compound & space group & case & theory & result \\
\hline
CClN & No. 59 & pressurized to 3 GPa & GW (G₀W₀@PBE) & calculated smallest direct gap 8.783 eV \\
In$_{2}$Au$_{2}$Sb & No. 164 & uniaxial [11$\bar{2}$0] strain of -3% & PBEsol & volume 23.4 Å³ per atom \\